Computed values

When the TaNb₂Co₉ (0001) surface (R3̄m) (12.3 Å thick film) is calculated with r2SCAN, the density of states within about 0.2 eV of the Fermi level is 0.487 states/eV per atom, the spin polarisation near the Fermi level is -28.64 % and the largest spin moment on one atom is 1.406 μB. We ran r2SCAN-L on a neutral Bi-on-La antisite in La₂BiSbTe₂ (P4̄m2) (24-site supercell) and found that its computed gap between filled and empty levels is 0.000 eV. When P on the S site (next to 1 Ag, 1 Ga and 2 Zn) in AgZnGaS₃ (Cm) (site fraction 1/18) is calculated with r2SCAN, the substitution energy is 2.03 eV. We ran r2SCAN on LaAl4 (Immm) and found that its density of states within about 0.4 eV of the Fermi level is 0.459 states/eV per atom. We ran r2SCAN+D3(BJ) on the HfO₂ (100) surface (Pbcn) (9.8 Å thick film) and found that its computed band gap is 4.58 eV. In the lab, bulk HfO2 (phase not stated) shows a band gap of 5.68 eV (approximate value). We ran GW (G0W0 from PBEsol) on vacancy-ordered double perovskite Rb₂SnBr₆ and found that its computed band gap is 2.99 eV. When the WRuNiSi₃ (112̄0) surface (R3m) (3.9 Å thick film) is calculated with r2SCAN+rVV10 (remark: doubtful: it includes the strain energy of another functional's geometry), the surface energy is 2.14 J/m2. We ran r2SCAN+SOC on a neutral W vacancy (next to 8 W) in NbW₅Mo₂ (I4/mmm) (32-atom cell, chemical potentials of the pure elements) (remark: doubtful: it includes the strain energy of another functional's geometry) and found that its defect formation energy is 4.36 eV. When the Mg₂Cd₃SeTe₄ (112̄0) surface (R3m) (4.5 Å thick film) is calculated with HSE12, the electron affinity is 3.03 eV. We ran optPBE-vdW on Mo substituting for Zr (site 1 of 4) in Zr5Ti3N8 (Cmm2) (1 in 10) (remark: doubtful: it includes the strain energy of another functional's geometry) and found that its substitution energy is 2.88 eV. We ran r2SCAN on Co₂PtCu₄ (P1) and found that its density of states within about 0.4 eV of the Fermi level is 0.545 states/eV per atom, its spin polarisation near the Fermi level is -48.10 % and its largest spin moment on one atom is 1.948 μB. We ran PBEsol on Hg₃STe₂ (C2) and found that its bulk modulus is 23 GPa. We ran SevenNet-0 (machine-learned potential) on a neutral Rb self-interstitial in RbCuF₃ (P4/mbm) (30-atom cell, chemical potentials of the pure elements) and found that its defect formation energy is 0.13 eV. When Zn on the Cu site in Pd₇Cu (Fm3̄m) (site fraction 1/4) is calculated with PBEsol, the lattice constant a is 7.697 Å, the mean distance from the doped site to its 12 nearest neighbours is 2.727 Å and the change in volume per atom is 0.270 %. When an atomically thin sheet of ZrSSe (Pmn2₁) (1L) is calculated with TASK, the electron affinity is 4.84 eV. We ran HSE06 on Cu substituting for Ni (site 3 of 3) in Ca2IrNi4Sb3 (C222) (1 in 12) (remark: doubtful: it includes the strain energy of another functional's geometry) and found that its substitution energy is 0.09 eV.